Computed values

DFT-r2SCAN gives CsSi2BO6 (I41/acd) a principal EFG component V$_{zz}$ at the Cs site of 4.30 ×10²¹ V/m², a Cs quadrupolar asymmetry parameter η$_{Q}$ of 0.17, a magnitude of e²qQ/h at the Cs site of 0.357 MHz, a maximum cesium nuclear quadrupole resonance (NQR) frequency of 0.076 MHz, a principal EFG component V$_{zz}$ at the Si site of 2.04 ×10²¹ V/m² and a Si quadrupolar asymmetry parameter η$_{Q}$ of 0.53.
DFT-r2SCAN predicts that monoclinic Co$_{2}$La$_{8}$Ru (C2/m, No. 12) has a magnetization M of 0.00 Bohr magnetons per atom.
DFT-r2SCAN gives tetragonal AlGa$_{4}$Ni$_{3}$Y$_{2}$ (P$\bar{4}$m2, No. 115) a principal EFG component V$_{zz}$ at the Y site of 4.32 ×10²¹ V/m², an Y quadrupolar asymmetry parameter η$_{Q}$ of 0.10, a principal EFG component V$_{zz}$ at the Al site of -0.64 ×10²¹ V/m², an Al quadrupolar asymmetry parameter η$_{Q}$ of 0.00, a magnitude of e²qQ/h at the Al site of 2.28 MHz and a maximum aluminum nuclear quadrupole resonance (NQR) frequency of 0.684 MHz.
DFT-r2SCAN predicts that La2CoIr4As3 (P-4m2) has a La-5d N(E$_{F}$) per eV per La atom of 0.43, a La-4f N(E$_{F}$) per eV per La atom of 0.092, a Co-3d N(E$_{F}$) per eV per Co atom of 0.84, an Ir-5d N(E$_{F}$) per eV per Ir atom of 0.39, an As-4s N(E$_{F}$) per eV per As atom of 0.019 and an As-4p N(E$_{F}$) per eV per As atom of 0.17.